Hf3ZrC2N2 in Pmm2
functional: DFT (PBEsol)
calculated bandgap: 0.00 eV

FeIn in Cmmm
functional: HSE06 hybrid DFT
calculated bandgap: 0.00 eV

Ba4Cu2AsP in P2/m
functional: r2SCAN meta-GGA
calculated bandgap: 0.82 eV

Ga4TeSeS2 in Cm
functional: HLE17
calculated bandgap: 1.45 eV

RuPtGaAl in F-43m
functional: HISS
calculated bandgap: 0.00 eV

AgPdIn2Bi2 in F222
functional: DFT (PBEsol)
calculated bandgap: 0.00 eV

Ti2IClBr4 in Pm, on the lattice of Zr2IClBr4
functional: MGGAC
calculated bandgap: 0.70 eV

RhAg4 in I4/m, +2.4% uniaxial strain along [001]
functional: HISS
calculated bandgap: 0.00 eV